* Ca3PdGa3Si2 in P-62m: r2SCAN meta-GGA number of 3p electrons per silicon atom in filled states 3.5, occupied Si 3p band center relative to the Fermi level -2.14 eV
* IrY6As2 in P-62m, hexagonal: r²SCAN+rVV10 number of 4p electrons per arsenic atom in filled states 3.9, occupied As 4p band center relative to the Fermi level -3.38 eV
* ZrNbFe4 in F-43m: r2SCAN meta-GGA number of 4d electrons per zirconium atom in filled states 3.2, occupied Zr 4d band center relative to the Fermi level -2.49 eV, number of 4d electrons per niobium atom in filled states 4.3, occupied Nb 4d band center relative to the Fermi level -2.50 eV, number of 3d electrons per iron atom in filled states 6.7, occupied Fe 3d band center relative to the Fermi level -2.68 eV
* KRb3Sb2O5 in Cm, monoclinic: r2SCAN meta-GGA number of 5p electrons per antimony atom in filled states 1.8, normalized first moment of the occupied Sb 5p projected density of states about the VBM -2.78 eV, number of 2p electrons per oxygen atom in filled states 5.1, normalized first moment of the occupied O 2p projected density of states about the VBM -1.75 eV